Calculations on the aqueous cleavage of the Si-Si bond of SiF-Si across the dimer of a nine-atom cage cut from Si(100) and capped with H (a cluster model of silicon) by F⁻ (extra explicit waters: 3, etchant: 1 M, mechanism: associative) with LC-ωPBE-D3(BJ)/SMD//B3LYP-D4 (remark: this method missed its lab check; in ωB97M-V/SMD it lies below a neighboring minimum, so is no barrier from that side) yield a Gibbs energy of the first transition state relative to the separated reactants (Si-F forms, 25 °C) of 34.1 kJ/mol.
With r2SCAN, we obtain for the (10-14) symmetric tilt boundary about the [1-210] axis in hexagonal close-packed Zr (remark: not checked against measurements; r2SCAN puts another bulk phase lower; the work of separation may be too high; may not be converged; may depend on the cell's size; the boundary is a wide layer) a work of separation of 3.07 J/m².
With vdW-DF2, we obtain for O3 adsorbed on θ-TaN(0001) terminated by a complete layer of NH at the sites of the next N (coverage 1.12 per nm², reacted: split into O (on Ta) and O2H (with H from the surface, on Ta), 1 O-O bond opened) (remark: not checked against measurements; an idealized termination; other products may be lower) a reactive adsorption energy from the gas (negative if exothermic) of -6.25 eV.
Calculations on Na_In in zinc blende InP (-2 charge state, 1 × 10²⁰ defects per cm³, excluding phonon scattering by free carriers) with PBEsol (partly with r2SCAN force constants) + T-matrix and Boltzmann transport (remark: the same calculation in r2SCAN missed its lab check on dopants that give free carriers; the defect's scattering is probably a little low) yield a mean phonon-defect scattering rate (0.5 THz) of 0.33 ns⁻¹, a mean phonon-defect scattering rate (1 THz) of 12 ns⁻¹, a mean phonon-defect scattering rate (1.5 THz) of 110 ns⁻¹, a mean phonon-defect scattering rate (2 THz) of 59 ns⁻¹ and a mean phonon-defect scattering rate (3 THz) of 18 ns⁻¹.
Calculations on gaseous SiH3Br with ωB97X-D3(BJ) yield a dipole moment of 1.37 D.
With RPBE//rev-vdW-DF2, we obtain for Al–acac cleavage in Al(N(CH3)2)(acac)* forming Al(N(CH3)2)* and acac* on the Al/Rh-terminated (110) surface of RhAl (acac: acetylacetonate) (remark: this method puts whole depositions too far uphill) a reaction energy (each species adsorbed separately) of 1.44 eV.
With r2SCAN+rVV10, we obtain for one Ru atom on free-standing pristine monolayer 1H-WSe2 (where it lands) a Bader charge of Ru of 0.20 e, a Hirshfeld moment of Ru of 1.45 μB, a net spin moment of 2 μB, a shortest Ru-Se distance of 2.37 Å and a shortest Ru-W distance of 2.76 Å.
Calculations on gaseous GeH2(SiH3)⁺ (singlet, cation of: dihydrido(silyl)germanium) with ωB97X-D3(BJ) yield a Ge-H distance (center to ligand) of 1.528 Å, a Ge-Si distance of 2.398 Å, a H-Ge-H angle of 112 degrees and a H-Ge-Si angle of 124 degrees.